First-principles data

Calculations on the (010) surface of CaYCuSe2S [Cmcm] (ending in Ca over 2 Se, from the bulk band edges) with HSE yield an electron affinity of 2.1 eV.
Calculations on a (010) slab of γ-orthorhombic boron (outermost layer B (out of 3 B), subsurface 2 B (out of 3 B), 2 B, 2 B, 2 B, 2 B, 3 B, 3 B and 2 B, from the bulk band edges) with r²SCAN yield an electron affinity of 4.4 eV.
With r²SCAN, we obtain for a (010) slab of Ag2FeGeSe4 [Pmn2_1] (outermost layer Ag2Se2, subsurface FeGeSe, from the bulk band edges) an electron affinity of 4.6 eV.
With HSE, we obtain for a (101) slab of CsNaMoO4·2H2O [P2_12_12_1] (outermost layer O, subsurface Cs, from the bulk band edges) an electron affinity of 1.0 eV.